Computed values

According to DFT-PBEsol, polar o-HfO2 co-doped on the cation sublattice with Mg (3.12%) and Ta (6.25%) (stress-free, single Hf29Ta2MgO64 special quasirandom structure, lowest-barrier path found without constraints for polarization reversal in 32 formula units) (remark: not checked against measurements) has a switching barrier of 54.9 meV per formula unit.
According to DFT-PBEsol, antipolar orthorhombic (Pbca) Hf0.5Zr0.5O2 with Ce on 6.25% of the cation sites (clamped to the polar phase's (001) plane at +3% biaxial strain, in its own lowest orientation, one quasi-random Hf15Zr15Ce2O64 cell) (remark: not checked against measurements) has a shortest edge of the pseudocubic cell of 4.910 Å, a middle edge of the pseudocubic cell of 5.213 Å and a longest edge of the pseudocubic cell of 5.418 Å.
At the harmonic transition-state theory on r2SCAN+rVV10//rev-vdW-DF2 level, the reaction Al(CH3)2Cl* → Al(CH3)2* + Cl* on Al/Ni-terminated NiAl(110) precovered with 12.8 Al per nm² (0.94 nm² cell) (remark: the same calculation in rev-vdW-DF2 missed its lab check on clean surfaces' barriers; an adsorbed state may be short-lived; the surface itself rearranges; further bonds break past the saddle) shows a log10 of the backward rate constant in s⁻¹ (300 °C, per site at unit coverages) of 11.0.
At the harmonic transition-state theory on optB88-vdW//rev-vdW-DF2 level, *Co(NO) → *Co + *NO on CoSi2(110), Co/Si-terminated (remark: the same calculation in rev-vdW-DF2 missed its lab check on barriers) shows a log10 of the forward rate constant in s⁻¹ (200 °C) of 8.2, a log10 of the forward rate constant in s⁻¹ (300 °C) of 9.2, a log10 of the forward rate constant in s⁻¹ (400 °C) of 9.9 and a log10 of the backward rate constant in s⁻¹ (300 °C, per site at unit coverages) of 4.9.